Q: What does r²SCAN give for Ni10MgLa (Pmmm, orthorhombic)?
A: The field gradient Vzz (La) is 5.98 ×10²¹ V/m², the field gradient's asymmetry (La) is 0.41, the quadrupole coupling size (La) is 29.8 MHz, the highest NQR line (La) is 6.27 MHz, the field gradient Vzz (Mg) is 1.73 ×10²¹ V/m² and the field gradient's asymmetry (Mg) is 0.15.

Q: What does r²SCAN give for PtNiMnV (Pmmm, orthorhombic)?
A: The interband ε2 (3 eV) is 23 and the interband ε2 (5 eV) is 6.7.

Task: estimate the r²SCAN result for RhCuK2Cl6 (Fm-3m, cubic).
Answer: distance to the next valence band 0.00 eV

Task: estimate the HSE06 result for BaPt2S3 (P41212).
Answer: computed band gap 2.3 eV